Calculated properties

Compound	System	Functional	Remark	Mean length of the stretching bonds [Å]	Cartesian force constant between the bond's two atoms (along the bond) [eV/Å²]
α-cristobalite SiO2(101) with 2.4 OSiMe3 and 2.4 OH per nm²	band of the symmetric C-H stretch of CH3 bonded to Si (the lower in wavenumber of 2 such; one mode per cell) at the reacting site after the step O-H* + HfCl4 → O-HfCl3* + HCl, 1.6 nm² cell	r2SCAN+rVV10	one of several forms of this termination; the product may have lower forms	1.100	28.3